{"compound": "α-quartz SiO2", "space_group": "P3221", "system": "Al on Si's site next to B on Si's site, charge -1, spin 1/2, about C1 symmetry, nucleus: O with 1 B at 1.44 Å and 1 Si at 1.60 Å, 2.3 Å from the atom with the most spin", "method": "r2SCAN on HSE06 geometries", "remark": "HSE06, which gave the structure, may spread the hole too far", "quadrupole coupling eQVzz/h of ¹⁷O [MHz]": -5.40, "net spin on the atom (in its Voronoi cell) [electrons]": 0.101}
{"compound": "monoclinic gallium sesquioxide", "system": "N_{i}, charge +1, spin 1, about Cs symmetry, nucleus: O with 4 Ga at 1.89 to 2.10 Å, 2.81 Å from the atom with the most spin, mean of 2 alike", "method": "r2SCAN on HSE06 geometries", "quadrupole coupling eQVzz/h of ¹⁷O [MHz]": -2.56, "net spin on the atom (in its Voronoi cell) [electrons]": 0.028}
{"compound": "corundum (aluminum(III) oxide)", "system": "C_{i}, charge +1, spin 1/2, about C1 symmetry, nucleus: O with 1 C at 1.37 Å and 3 Al at 1.85 to 2.02 Å, 1.37 Å from the atom with the most spin", "method": "r2SCAN on HSE06 geometries", "remark": "this charge is never the stable one", "quadrupole coupling eQVzz/h of ¹⁷O [MHz]": -5.80, "net spin on the atom (in its Voronoi cell) [electrons]": 0.071}
{"compound": "o-hafnium(IV) oxide", "space_group": "Pca21", "system": "(N_{O}–Va_{O}) defect complex, charge 0, spin 1/2, on the O site with 3 Hf at a mean 2.10 Å and the O site with 4 Hf at a mean 2.18 Å, about C1 symmetry, nucleus: O with 3 Hf at 2.04 to 2.13 Å, 3.23 Å from the atom with the most spin", "method": "r2SCAN on HSE06 geometries", "remark": "the electron may be partly the host's own", "quadrupole coupling eQVzz/h of ¹⁷O [MHz]": 1.34, "net spin on the atom (in its Voronoi cell) [electrons]": 0.050}
{"compound": "HfSiO4", "space_group": "I41/amd", "system": "vacancy of O next to a vacancy of O, charge +1, spin 1/2, about C2v symmetry, nucleus: O with 1 Si at 1.63 Å and 2 Hf at 2.03 to 2.28 Å, 5.48 Å from the atom with the most spin, mean of 2 alike", "method": "r2SCAN on HSE06 geometries", "quadrupole coupling eQVzz/h of ¹⁷O [MHz]": -2.93, "net spin on the atom (in its Voronoi cell) [electrons]": 0.004}
{"compound": "rutile titanium(IV) oxide", "system": "Al_{Ti}, charge 0, spin 1/2, about C1 symmetry, nucleus: O with 3 Ti at 1.90 to 2.02 Å, 2.77 Å from the atom with the most spin, mean of 2 alike", "method": "DD-PBE0 on HSE06 geometries", "remark": "the sign means little, as η is near 1", "quadrupole coupling eQVzz/h of ¹⁷O [MHz]": 1.43}
{"compound": "rutile germanium(IV) oxide", "space_group": "P42/mnm", "system": "Va_{Ge}, charge 0, spin 1, about Cs symmetry, nucleus: O with 3 Ge at 1.85 to 1.94 Å, 3.7 Å from the atom with the most spin, mean of 2 alike", "method": "r2SCAN on HSE06 geometries", "remark": "a lower, rearranged state exists; the state is in doubt; the ground state is unsure", "quadrupole coupling eQVzz/h of ¹⁷O [MHz]": 7.58, "net spin on the atom (in its Voronoi cell) [electrons]": 0.015}
{"compound": "rutile tin(IV) oxide", "space_group": "P42/mnm", "system": "Va_{Sn}, charge -2, spin 1, about Ci symmetry, nucleus: O with 2 Sn at 2.07 to 2.10 Å, with the most spin, mean of 2 alike", "method": "r2SCAN on HSE06 geometries", "remark": "this charge is never the stable one", "quadrupole coupling eQVzz/h of ¹⁷O [MHz]": -12.9, "net spin on the atom (in its Voronoi cell) [electrons]": 0.849}